{"formula": "Zr2PtSi2Ge", "sg": "Pmn21", "xc": "HSE", "remark": "doubtful: it includes the strain energy of another functional's geometry", "E_f [eV per atom]": -0.90}
{"formula": "K2HTiF7", "sg": "P21/m", "xc": "HSE", "a-axis lattice constant [Å]": 6.159, "cell parameter along the b axis [Å]": 6.028, "lattice constant c [Å]": 9.237}
{"formula": "Mn2TiS4", "sg": "Cm", "case": "(010) surface, 8.0 Å film", "xc": "PET-OMat-S (machine-learned potential)", "specific surface energy [J/m²]": 0.55}
{"formula": "Cs3Li3Fe3AsS5", "sg": "P-1, No. 2", "case": "pair in the close arrangement", "xc": "HSE", "computed largest Eg near the Fermi energy [eV]": 0.655, "computed energy separation between the highest filled and lowest empty states [eV]": 0.655, "net magnetic moment of the simulation cell (spin only) [Bohr magnetons]": 24, "max. atomic spin moment ms [Bohr magnetons]": 3.552}